{"formula": "Ge1 Pt3 Sm1", "sg": "#129", "xc": "r²SCAN", "K0 [GPa]": 165}
{"formula": "Bi2 Hg1 O4", "sg": "#2", "xc": "r²SCAN+rVV10", "K0 [GPa]": 40}
{"formula": "In2 S1 Sc2", "sg": "#166", "xc": "r²SCAN", "K0 [GPa]": 68}
{"formula": "Cu1 Ge4 Hf3 Sc1 Se12", "sg": "#4", "xc": "r²SCAN+D4", "K0 [GPa]": 27}
{"formula": "Hf1 Pd1 Zr1", "sg": "#129", "xc": "PBEsol", "K0 [GPa]": 130}
{"formula": "Pt7 Rh9 Ta4", "sg": "#25", "xc": "r²SCAN", "K0 [GPa]": 276}
{"formula": "N5 Ti4", "sg": "#2", "xc": "r²SCAN", "K0 [GPa]": 238}
{"formula": "S38 Ta6 Ti1 V12 W1", "sg": "#143", "xc": "r²SCAN", "K0 [GPa]": 43}
{"formula": "silver gallium telluride (AgGaTe2)", "sg": "#115", "xc": "r²SCAN+rVV10", "K0 [GPa]": 49, "experiment": "AgGaTe2 (chalcopyrite, I-42d): bulk modulus = 35.7 GPa"}
{"formula": "Al1 K1 Na1 Ni2 Rh2 Si3", "sg": "#99", "xc": "r²SCAN+rVV10", "K0 [GPa]": 46}
{"formula": "O6 Sn1 Te2", "sg": "#205", "xc": "r²SCAN", "K0 [GPa]": 32}
{"formula": "Ag7Hg4AlSn3TcTe8Se8", "sg": "P1", "xc": "r²SCAN+rVV10", "K0 [GPa]": 35}
{"formula": "Cu18 Ga8 Gd1 In9 O36", "sg": "#164", "xc": "r²SCAN", "K0 [GPa]": 149}
{"formula": "La5Bi3O12", "sg": "P212121", "xc": "r²SCAN+U", "K0 [GPa]": 72}
{"formula": "La1 Ni1 Sn1 Sr1", "sg": "#62", "xc": "r²SCAN", "K0 [GPa]": 40}
{"formula": "As3 La3 N2 Zn3", "sg": "#59", "xc": "r²SCAN+rVV10", "K0 [GPa]": 72}
{"formula": "Cu1 Li24 P4 Zn7", "sg": "#156", "xc": "PBEsol", "K0 [GPa]": 42}
{"formula": "N16 Th1 Y15", "sg": "#229", "xc": "r²SCAN", "K0 [GPa]": 171}
{"formula": "B3 C3 Sc1", "sg": "#167", "xc": "r²SCAN", "K0 [GPa]": 173}
{"formula": "Al2 O7 Si2", "sg": "#14", "xc": "r²SCAN", "K0 [GPa]": 150}
{"formula": "palladium tetrafluoride (PdF4)", "sg": "#43", "xc": "r²SCAN+rVV10", "K0 [GPa]": 47}
{"formula": "B6 Fe1 V1", "sg": "#194", "xc": "r²SCAN", "K0 [GPa]": 205}
{"formula": "In1 Li1", "sg": "#221", "xc": "r²SCAN", "K0 [GPa]": 36, "experiment": "bulk modulus = 46 GPa (β-brass type, high-pressure phase, zero-pressure value from fit)"}
{"formula": "Al1 La1 O6 Te1", "sg": "#163", "xc": "r²SCAN", "K0 [GPa]": 150}